At the LC-ωPBE level, a Si DB with three O nearest neighbours near the Si(001)/SiO₂ interface (model #2) (2.6 Å into the amorphous SiO2 from interface 1, total charge 0, reaction: Si• + H2 → Si-H + H) (remark: one path at one site in one model; the reactants have a lower arrangement; the same calculation in HSE06 missed its lab check) shows an energy of the reaction-path starting point relative to the neutral dangling bond and H₂ at infinite separation of 0.27 eV.